Computed values

monoclinic Si5 Sn1 in P2/m
functional: GFN1-xTB (tight binding)
Debye temperature from elastic constants: 403.2 K

orthorhombic Ba1 Ca1 Cl2 Si1 Sr1 in Imm2
functional: PET-OMat-S (machine-learned potential)
average volume per atom: 33.0 Å³/atom

tetragonal Cd1 Ni1 Se4 Sn1 in I-4
functional: WC
remark: not the ground state
average volume per atom: 25.5 Å³/atom

tetragonal Ge2 Sn1 Te2 Ti1 in P4mm, +1.2% [001] uniaxial strain
functional: WC
DOS near EF (about ±0.2 eV): 0.437 states/eV per atom

tetragonal Ca1 Pt2 Y1 in P4/mmm, +1.5% strain along [001], no Poisson relaxation
functional: DFT (LDA)
DOS near EF (about ±0.2 eV): 0.417 states/eV per atom
total energy per atom referenced to zero strain: 1.793 meV per atom
uniaxial tensile stress (negative in compression): 1.893 GPa

monoclinic ordered CuScSe0.5S0.5Te in C2
functional: MACE-MPA-0+D3(BJ) (machine-learned potential)
remark: without LO-TO splitting
maximum zone-center phonon frequency (no LO-TO splitting): 330 cm^-1

AgMg5 in P-62m
functional: DFT-PBEsol
average volume per atom: 20.4 Å³/atom

AlZr3 in P63/mmc
functional: r2SCAN+SOC
DOS near EF (about ±0.2 eV): 0.809 states/eV per atom